Simulation summary

According to rev-vdW-DF2, the splitting of surface-bound MoH into adsorbed molybdenum and hydrogen atoms on Mo(321) has a r(Mo···H) of the scissile bond in the transition structure of 3.23 Å, an abs(ν_imag) at the TS, rigid slab of 248 cm-1, a Q_ads^TS (Bader, net) of -0.54 e and a zero-point vibrational energy correction to the forward reaction barrier of -0.02 eV.
According to rev-vdW-DF2, the reaction MoH* → Mo* + H* on Mo/N-terminated β-Mo2N(001) has a r(Mo···H) of the scissile bond in the transition structure of 3.22 Å, an abs(ν_imag) at the TS, rigid slab of 437 cm-1, a Q_ads^TS (Bader, net) of -0.41 e and a zero-point vibrational energy correction to the forward reaction barrier of -0.06 eV.
According to rev-vdW-DF2, the reaction MoH2Cp2* → MoHCp2* + H* on Si-terminated tetragonal MoSi2(112) has a r(Mo···H) of the scissile bond in the transition structure of 2.12 Å, an abs(ν_imag) at the TS, rigid slab of 823 cm-1, a Q_ads^TS (Bader, net) of 0.08 e and a zero-point vibrational energy correction to the forward reaction barrier of -0.08 eV.